Calculated properties

Al3GaSiO8 in Cm by HSEsol (remark: doubtful: it includes the strain energy of another functional's geometry) -> energy of mixing from Al4SiO8 and Ga4SiO8 in the C2/m structure 11.59 meV/atom
Al2Ga2SiO8 in #12 by r2SCAN+D3(BJ)-ATM (remark: doubtful: it includes the strain energy of another functional's geometry) -> energy of mixing from Al4SiO8 and Ga4SiO8 in the C2/m structure -9.613 meV/atom